elementary step COOH* + * → CO2* + H* on Pt(111) / rev-vdW-DF2 / O-H distance in the transition state (breaking bond): 1.54 Å / magnitude of the transition state's imaginary frequency (rigid slab): 470 cm-1 / net Bader charge on the adsorbate in the transition state: -0.06 e / zero-point correction to the forward barrier: -0.20 eV
free pair of neutral aluminum and gold atoms, most stable electronic state found, plus sign indicates excess positive charge on the Au side / scalar-relativistic r2SCAN / dipole moment (2 Å apart): -0.22 D
rutile phase of TiO2, (001) film coherently strained to WO2, space group I-4 / r2SCAN+rVV10 (remark: not checked against measurements) / computed band gap: 2.8 eV
the reaction EtCpH* → (EtCp)* + H* on Rh(211), EtCpH: 1-ethylcyclopentadiene / r2SCAN+rVV10//rev-vdW-DF2 (remark: not checked against measurements; the slab's lower magnetic state isn't used) / reaction energy (each species adsorbed separately): -0.38 eV
H at an interstitial site in amorphous In-Ga-Zn oxide (In:Ga:Zn = 5:1:6 at. ratio), independent structural model 7 with 162 atoms / HISS + transition-state theory with r2SCAN prefactors (remark: a learned potential made the glass; the activation energy is too high, to judge by measurements) / log10 of the defect's diffusivity in cm²/s (charge +1, at 100 °C): -19.0 / log10 of the defect's diffusivity in cm²/s (charge +1, at 200 °C): -15.2 / log10 of the defect's diffusivity in cm²/s (charge +1, at 300 °C): -12.6 / log10 of the defect's diffusivity in cm²/s (charge +1, at 400 °C): -10.9
gaseous Si(NMe2)2(OiPr), name: bis(dimethylamido)(isopropoxo)silicon / PBE0-D3(BJ)//ωB97X-D3(BJ) (remark: not checked against measurements) / vertical ionization energy: 6.70 eV / adiabatic ionization energy: 5.25 eV / vertical electron affinity: 0.20 eV / adiabatic electron affinity: 1.04 eV / anion vertical detachment energy: 1.68 eV
4H-SiC in P63mc, F on C's site next to a vacancy of C, 4H polytype, charge 0, spin 1/2, on the quasi-cubic site of C and the quasi-cubic site of C, about C1 symmetry, nucleus: Si with 3 C at 1.83 to 1.86 Å, with the most spin / DD-PBE0 on HSE06 geometries / net spin on the atom (in its Voronoi cell): 0.417 electrons
3L-MoSe2 with the stacking sequence AbA CaC AcA, stacking order: bottom → top, anions: uppercase / rev-vdW-DF2 (remark: not checked against measurements) / mean electrostatic potential at layer 2's atoms minus layer 1's (from the bottom): 61.4 mV / mean electrostatic potential at layer 3's atoms minus layer 2's (from the bottom): -9.1 mV
individual ruthenium adatom on a two-monolayer pseudomorphic nickel film on Cu(100) / r2SCAN+rVV10 (remark: this method missed its lab check on metal adatoms; the added element's arrangement is assumed) / adsorption energy from the free atom (negative if bound): -5.364 eV
amorphous InGaZnO4 (cooled at 270 K/ps), O atom (neighbours Ga at 1.86 Å (which has 4 O), In at 2.12 Å (5 O), In at 2.13 Å (3 O); 2.79 Å from the defect) at an O vacancy holding one H (charge 0; as H on metal; the missing O was bonded to 2 In, 1 Ga and 1 Zn; nearest metals Ga at 1.8 Å, Zn at 1.8 Å, In at 2.3 Å, In at 3.5 Å and In at 3.6 Å) / DFT (r2SCAN) (remark: a learned potential made the glass; this form is never the stable one in HSE06) / net s spin on the atom (in its PAW sphere): 0.004 electrons / net p spin on the atom (in its PAW sphere): 0.049 electrons
adsorbed Cu monomer at a type-B step (triangular microfacet) on Co(0001) / RPBE / energy at the step's foot relative to the terrace: -0.414 eV
otherwise clean silicon (001)-(2×1) surface, reaction GeH3* → GeH2* + H* (decomposition of an adsorbed fragment; the group's H moves to a surface Si atom that is bonded to its site, and its Ge atom bonds to a surface Si atom that is bonded to its site) at neighbouring atoms of two dimers in one row (Si-GeH3 and Si-H), 2.36 nm² simulation cell / rev-vdW-DF2//r2SCAN+rVV10 (remark: r2SCAN+rVV10 missed its lab check on barriers; a state with two lone dangling bonds may have a lower, spin-polarized form; the path was followed in a higher electronic state) / activation barrier: 0.26 eV / reverse barrier: 0.51 eV
bulk InAs (F-43m) in which 3.12% of the indium sites are occupied by magnesium (impurity density 5.6×10²⁰ cm⁻³), periodically arranged neutral impurities, cell dimensions from r2SCAN+rVV10 for the undoped crystal, no spin-orbit interaction / DFT (r2SCAN) (remark: the same calculation in HSE06 missed its lab check) / computed change in the band gap (undoped host with as many holes in jellium): 0.010 eV / rise of the absorption edge (undoped host with as many holes in jellium): 0.405 eV / optical effective mass (undoped host with as many holes in jellium): 0.476 m_e / unscreened plasma energy (undoped host with as many holes in jellium): 1.27 eV
elementary step cyclo[C(CH2CH3)(SiCl)CHCHCHCH]* → C5H4Et* + SiCl* on the silicon-terminated CoSi2(111) surface / harmonic transition-state theory on rev-vdW-DF2 (remark: this method missed its lab check on barriers) / log10 of the forward rate constant in s⁻¹ (200 °C): 4.8 / log10 of the forward rate constant in s⁻¹ (300 °C): 6.5 / log10 of the forward rate constant in s⁻¹ (400 °C): 7.7 / log10 of the backward rate constant in s⁻¹ (300 °C, per site at unit coverages): 3.7
the gas-phase dissociative ionization e⁻ + CrOBr → CrO + Br⁺ + 2 e⁻ / B2GP-PLYP-D3(BJ)//ωB97X-D3(BJ) (remark: not checked against measurements; spin-contaminated) / thermochemical threshold energy at 0 K: 15.49 eV
amorphous HfO2 with 6.7 OH/nm², MoCl5 adsorbed on a full inhibitor layer of acetylacetone (enol) (bound by Hacac + OH* → C5H7O2* + H2O; 3.3 per nm²), less one molecule per cell,, 1.19 nm² supercell, gas pressure 10 Pa / transition-state theory on optB88-vdW//r2SCAN+rVV10 (remark: not checked against measurements; one patch of a glass that a learned potential made; with estimated vibrations) / log10 of the equilibrium fractional coverage by the intact molecule, ignoring reactions (400 °C): -6.3
gas-phase reaction AuMe(C2H4) → AuMe + C2H4 / PBE0-D3(BJ) (remark: this method missed its lab check) / bond dissociation enthalpy at 298 K: 118.7 kJ/mol / reaction entropy at 298 K and 1 bar: 134 J/(mol K)
BO adsorbed on Mo(110) / r2SCAN+rVV10//rev-vdW-DF2 (remark: the same calculation in rev-vdW-DF2 missed its lab check) / formation energy (against BH3(g), H2O(g) and H2(g)): -2.66 eV
gas-phase reaction Ir(MeCp)(CO)2 + H2 → IrH(CO)2 + MeCpH / ωB97M-V//PBE0-D3(BJ) (remark: not checked against measurements; the saddle lies below the separated products; oxidative addition wasn't searched) / activation enthalpy at 298 K (one step, from separated reactants): 163.4 kJ/mol / Gibbs energy of activation at 298 K and 1 bar (one step, from separated reactants): 200 kJ/mol / Gibbs energy of activation at 500 K and 1 bar (one step, from separated reactants): 225 kJ/mol / Gibbs energy of activation at 700 K and 1 bar (one step, from separated reactants): 252 kJ/mol
gaseous Pt(CO)2(NCMe), name: (acetonitrile)dicarbonylplatinum / ωB97M-V//ωB97X-D3(BJ) / Pt 5d share of the orbital emptied by vertical ionization: 57 % / C 2p share of the orbital emptied by vertical ionization: 15 % / C 2s share of the orbital emptied by vertical ionization: 14 % / O 2p share of the orbital emptied by vertical ionization: 9 % / share of the orbital emptied by vertical ionization that lies outside the free atoms' occupied shells: 5 % / root-mean-square radius of the orbital emptied by vertical ionization: 1.7 Å
the reaction AlH(iPr-amd)* → AlH* + iPr-amd* on Al-terminated θ-CuAl2(001), iPr-amd: N,N'-diisopropylacetamidinate / optB88-vdW//rev-vdW-DF2 (remark: the same calculation in rev-vdW-DF2 missed its lab check; the saddle has no imaginary mode on a rigid slab) / activation barrier from the adsorbed reactant: 1.18 eV
Si0.5Ge0.5(100)-(2×1), with one H on each dimer atom, after replacing 6.5 H per nm² by F, reaction H(surface) + 1/2 F2(g) → F(surface) + 1/2 H2(g), 1.23 nm² cell / HSE06//r2SCAN+rVV10 (remark: r2SCAN+rVV10 missed its lab check on metals; a rebuilt layer, which a real surface needn't reach; one random arrangement of the alloy) / mean reaction energy (from zero up to this coverage): -3.50 eV
gaseous ZrClBr2, name: dibromochlorozirconium / ωB97X-D3(BJ) / Hirshfeld charge on the Zr atom: 0.51 e / Hirshfeld charge on the Cl atom: -0.19 e / Hirshfeld charge on each Br atom: -0.16 e / Hirshfeld spin population on the Zr atom: 0.96 / Hirshfeld spin population on the Cl atom: 0.01 / Hirshfeld spin population on each Br atom: 0.01
zircon-type HfSiO4, O vacancy neighboring the H interstitial, charge +1, Cs symmetry, local vibrational mode: the highest of 2, mainly a stretch of Si-H / PBEsol at r2SCAN's lattice (remark: the H fills the vacancy; rough, as the stretch pulls hard on its neighbours) / harmonic wavenumber: 1972 cm-1
hydroxylated α-Al2O3(0001), with 15.3 bridging OH per nm², reaction O-H* + AlCl3 → O-AlCl2* + HCl (first ligand exchange), 1.37 nm² cell / HSE06-D3(BJ)//r2SCAN+rVV10 (remark: not checked against measurements) / adsorption energy before reaction (negative if bound): -3.19 eV / reaction energy (from the separated reactants to the separated products): -1.80 eV / reaction energy (from the separated reactants to the separated products, at the best site found): -2.03 eV / reaction energy (from the separated reactants to the adsorbed products, before desorption): -2.39 eV / desorption energy of the gaseous product: 0.59 eV
reaction Ru(acac)2(CO)2* → Ru(acac)(CO)2* + acac* on Ru(10-15), acac: acetylacetonate / r2SCAN+rVV10//rev-vdW-DF2 (remark: the same calculation in rev-vdW-DF2 missed its lab check; DFT didn't follow the whole path) / activation barrier from the adsorbed reactant: 0.03 eV / energy of the transition state relative to the gas-phase reactant: -4.15 eV
wurtzite GaN, Ga-site K, M_tot = 0 μ_B at q = +2, M_tot = 1 μ_B at q = +1 / HSE06 + one-dimensional multiphonon theory (remark: the spin is unsure; may be a broken-symmetry spin state; such values missed their lab check badly, and real capture can be far faster) / direct multiphonon capture cross-section at 300 K (hole capture at charge +1): 1.6e-17 cm² / direct multiphonon capture cross-section at 150 K (hole capture at charge +1): 1.7e-18 cm² / direct multiphonon capture cross-section at 450 K (hole capture at charge +1): 4.4e-17 cm² / direct multiphonon capture coefficient at 300 K (hole capture at charge +1): 1.6e-10 cm³/s / activation energy of the capture cross-section near 300 K (hole capture at charge +1): 0.07 eV
the gas-phase dissociative electron attachment e⁻ + AlOCl2 → AlCl2 + O⁻ / CCSD(T)//ωB97X-D3(BJ) (remark: not checked against measurements) / thermochemical threshold energy at 0 K: 3.16 eV
wurtzite AlN, Al-site Os, charge-state-specific ground-state geometry / DD-r2SCAN (remark: not checked against measurements) / relaxation volume (charge 0): 4.7 Å³ / slope of the formation energy with tensile biaxial strain in the (001) plane (charge 0): -211 meV/% / slope of the formation energy with tensile strain under uniaxial stress along [100] (charge 0, minimum over orientations): -94 meV/% / slope of the formation energy with tensile strain under uniaxial stress along [100] (charge 0, maximum over orientations): -38 meV/%
substitutional Cl on the O site in amorphous In-Ga-O (In:Ga = 2:1), charge -1, as a chloride ion, with two electrons trapped near it, with Cl bonded to In at 2.45 Å, In at 2.57 Å, Ga at 2.68 Å / DFT (r2SCAN) (remark: a learned potential made the glass; in a larger cell the conduction band may take its electrons) / highest harmonic wavenumber of the defect's atoms, with the host held: 295 cm-1 / Bader charge of that Cl: -0.65 e
amorphous In-Ga-Zn oxide (In:Ga:Zn = 2:2:1), O atom (neighbours Ga at 1.84 Å (which has 4 O), Zn at 1.88 Å (4 O), In at 2.13 Å (5 O); 3.94 Å from the defect) at interstitial H (charge -1; as H on metal; nearest metals Zn at 1.7 Å, Ga at 1.7 Å, Ga at 3.1 Å, Ga at 3.4 Å and Zn at 3.5 Å) / LAK on r2SCAN geometries (remark: such values missed their lab check; a learned potential made the glass; usually not the lowest form at this charge) / quadrupole coupling C_Q of ¹⁷O: 3.53 MHz / field-gradient asymmetry η: 0.39
F-modified W(110) (7.1 F nm⁻² added to the bare surface), recoil ejection of F from the surface, single trajectory, topmost F bonded to 2 W atoms of the slab and given 5.525 eV of kinetic energy along the outward normal, 0.85 nm² supercell, T = 0 K / r2SCAN molecular dynamics / force pulling the F back (at 7.43 fs): 2.86 eV/Å / force pulling the F back (at 16.1 fs): 2.54 eV/Å / force pulling the F back (at 24.9 fs): 1.81 eV/Å / force pulling the F back (at 37.89 fs): 0.90 eV/Å / force pulling the F back (at 53.38 fs): 0.30 eV/Å / force pulling the F back (at 67.61 fs): 0.17 eV/Å